r2SCAN+U run on cubic Sr2MgCrO6 (#225) finished: net magnetic moment = 0.00 μB per atom
r2SCAN+rVV10 run on monoclinic PbY2ThTe6 (#12) finished: net magnetic moment = 0.00 μB per atom
r2SCAN run on tetragonal RaAcS2 (#141) finished: net magnetic moment = 0.00 μB per atom
r2SCAN run on tetragonal TiNbTc (#107) finished: net magnetic moment = 0.00 μB per atom
HSE06+D3 run on monoclinic Pt2BP7F24 (#6) finished: net magnetic moment = 0.00 μB per atom
HSEsol run on cubic In2Ge2O7 (#227) finished: net magnetic moment = 0.00 μB per atom
r2SCAN run on Ti2SnB3 (P-3m1) finished: net magnetic moment = 0.00 μB per atom
r2SCAN run on Y2Ni9B (P6/mmm) (remark: the magnetic order is undecided) finished: net magnetic moment = 0.00 μB per atom
r2SCAN run on SrPtC4 (P6/mmm) finished: net magnetic moment = 0.00 μB per atom
r2SCAN run on orthorhombic W2C (#58) finished: net magnetic moment = 0.00 μB per atom
r2SCAN run on rhombohedral YNi3 (#160) finished: net magnetic moment = 0.16 μB per atom [measured: YNi3 (R-3m): saturation moment per atom 0.03 μB (magnetic measurement)]
r2SCAN+rVV10 run on tetragonal LiCu2B3S6 (#122) finished: net magnetic moment = 0.00 μB per atom
r2SCAN run on rhombohedral PbHf4SnN3 (#160) finished: net magnetic moment = 0.00 μB per atom
r2SCAN+rVV10 run on tetragonal NaZnAs (#129) finished: net magnetic moment = 0.00 μB per atom
optB86b-vdW run on monoclinic BiSbTe3 (#10) finished: net magnetic moment = 0.00 μB per atom
r2SCAN run on orthorhombic Ti11Si5 (#38) finished: net magnetic moment = 0.00 μB per atom